Simulation summary

At the r²SCAN level, Cu1 Na2 O12 P4 (C2/c, No. 15) shows a distance to the next valence band of its spin of 0.00 eV and a distance to the valence top of the other spin of 0.33 eV. At the r2SCAN+rVV10 level, Np1 Te6 Tl3 Y2 (C2/m, No. 12) shows a distance to the next valence band of its spin of 0.20 eV. At the r²SCAN level, I6 Ir1 K2 O18 (R$\bar{3}$, No. 148) shows a distance to the next valence band of its spin of 0.00 eV. At the r2SCAN+rVV10 level, Br1 Cl1 Gd1 H1 (P$\bar{3}$m1, No. 164) shows a distance to the next valence band of its spin of 0.18 eV. At the r2SCAN+rVV10 level, Ag1 Na3 Np2 Te6 (C2/m, No. 12) shows a distance to the next valence band of its spin of 0.00 eV. At the r2SCAN+U level, Ag3 Cl8 Co1 Na3 (R$\bar{3}$m, No. 166) shows a distance to the next valence band of its spin of 0.00 eV. According to r2SCAN+rVV10, Ge1 Pu1 Se4 Tl2 (P2/m, No. 10) has a distance to the next valence band of its spin of 0.37 eV. At the r2SCAN+rVV10 level, Co1 Cs1 Np1 Se3 (Cmcm, No. 63) shows a distance to the next valence band of its spin of 0.00 eV. According to r2SCAN+rVV10, Ce1 La2 Na3 S6 (C2/m, No. 12) has a distance to the next valence band of its spin of 2.02 eV and a distance to the valence top of the other spin of 2.01 eV. According to r2SCAN+rVV10, C8H24MnN2Se10Sn4 (I-4) has a distance to the next valence band of its spin of 0.40 eV. According to r²SCAN, Cr2 Li3 S6 Ti1 (C2/m, No. 12) has a distance to the next valence band of its spin of 0.09 eV. At the r2SCAN+rVV10 level, RbIn2NpBr6 (R3) shows a distance to the next valence band of its spin of 0.11 eV and a distance to the valence top of the other spin of 0.84 eV.